crystal  case  theory  remark  Cu 2p3/2 binding energy (referenced to the Fermi level, calibrated to one measured line) [eV]  XPS chemical shift of Cu 2p3/2 from the substrate component [eV]
pristine Cu(111)  surface Cu atom (bonded to 9 Cu, and to O of the adsorbate; 0.1 Å above the adsorbate-free surface's top heavy atom; one of 2 alike) beside intact adsorbed Al(OMe)3, adsorbed at an areal density of 1.14/nm²  RPBE ΔSCF on r²SCAN+rVV10 geometries  its lab check passed, but had no case like this  932.46  -0.35